- GaAl₃Sb₄ in I4̄2m: r2SCAN a-axis lattice constant 6.167 Å, c 12.33 Å
- SrRh₂Ga₂ in P4/nmm: HSE06 calculated electronic band gap 0.00 eV
- Fe10Ga5Sn in Immm: SevenNet-l3i5 (machine-learned potential) V/N 13.0 Å³/atom
- K₂LiAlH₆ in Fm3̄m, sodium dopant on a lithium site (Na_Li), substituted fraction x = 1/4: HSE06 calculated maximum gap around the Fermi energy 3.451 eV, calculated energy gap between occupied and unoccupied states 3.451 eV
- HfV₂O₇ in Pa3̄, carbon dopant on an oxygen site (C_O) (next to 2 V), substituted fraction x = 1/28: r2SCAN total magnetization of the cell 2 μ_B
- Pb2CdSeTe2 in P3m1, (11-20) surface, 6.6 Å film: HSE06 calculated minimum direct band gap 1.356 eV
- CaSc4Zn5 in P4/mmm, (110) surface, 9.5 Å film: r2SCAN+rVV10 density of states within about 0.2 eV of the Fermi energy 0.894 states/eV per atom
- skutterudite IrAs₃, ruthenium dopant on an iridium site (Ru_Ir), substituted fraction x = 1/8: r2SCAN a-axis lattice constant 8.511 Å, avg. dopant–NN distance (6 neighbors) 2.436 Å, relative change in mean atomic volume -0.097 %
- Sc₂InAlC in P4/mmm, zinc dopant on an indium site (Zn_In), 12.5% Zn doping: HSE06 density of states within about 0.4 eV of the Fermi energy 0.199 states/eV per atom
- CoNiCu₄(010) surface in Cm, thickness t = 4.9 Å: HSE06 (remark: doubtful: it includes the strain energy of another functional's geometry) surface energy σ 1.61 J/m²
- IrAu₈ in I4/mmm: PET-OMAD-S (machine-learned potential) G_H 27.44 GPa, isotropic Young's modulus in the Voigt–Reuss–Hill (VRH) scheme 78.35 GPa, second-order elastic constant C11 225.0 GPa, second-order elastic constant C12 150.2 GPa, second-order elastic constant C13 169.4 GPa, second-order elastic constant C33 201.2 GPa
- Zr4NiCu in P4/mcc: HISS+SOC calculated electronic band gap 0.00 eV
- Ca₅Ge₃ in I4/mcm, antimony dopant on a germanium site (Sb_Ge) (8-fold site), substituted fraction x = 1/12: AM05 density of states within about 0.4 eV of the Fermi energy 0.393 states/eV per atom
- MgScPd4Ga2 in R-3m, (10-10) surface, 5.1 Å film: PBEsol work function φ 4.00 eV
- La2YMn4Sn4 in Immm: r2SCAN (remark: not the ground state) density of states within about 0.4 eV of the Fermi energy 0.701 states/eV per atom, spin polarisation near the Fermi level -63.95 %, largest on-site spin moment 4.129 μ_B, energy of mixing ΔE_mix (reference states: La₃Mn₄Sn₄ and Y₃Mn₄Sn₄, both in space group Immm) 12.04 meV per atom
- YScAs₂O₈ in I4̄m2, neutral interstitial hydrogen (Hᵢ), 36-atom simulation cell: PBEsol total magnetization of the cell 1 μ_B, largest on-site spin moment 0.196 μ_B
- molybdenite (MoS₂) in P6₃/mmc, silicon dopant on a sulfur site (Si_S), substituted fraction x = 1/16: HSE06+D3(BJ) calculated maximum gap around the Fermi energy 0.393 eV, calculated energy gap between occupied and unoccupied states 0.393 eV
- Y₃Sc₂AlN₆(010) surface in C2/m, thickness t = 14.7 Å: r2SCAN+rVV10 electron affinity χ 2.32 eV
- PtPd₉Sn₂ in P4/mmm, cadmium dopant on a tin site (Cd_Sn), substituted fraction x = 1/4: r2SCAN density of states within about 0.4 eV of the Fermi energy 0.905 states/eV per atom
- Sn₆Ge₉Si in Cm, neutral germanium self-interstitial (Geᵢ), 32-atom cell, chemical potentials of the pure elements: PBEsol (remark: doubtful: it relaxed to a cell whose proportions differ from the given one's by over 8%) formation energy 1.74 eV
- W₂OF₈ in C2/m, niobium dopant on a tungsten site (Nb_W), substituted fraction x = 1/6: r2SCAN+rVV10 (remark: doubtful) ΔE_sub -3.20 eV
- CaLa₄Ag₅(110) surface in P4/mmm, thickness t = 10.5 Å: BLYP work function φ 1.77 eV
- InBiS, sheet: r2SCAN a-axis lattice constant 4.080 Å, lattice constant b 7.961 Å, vertical distance between the top and bottom atoms 3.114 Å
- tetragonal SrCuO₂, tellurium dopant on a copper site (Te_Cu), substituted fraction x = 1/8: PET-OMat-S (machine-learned potential) ΔE_sub 0.04 eV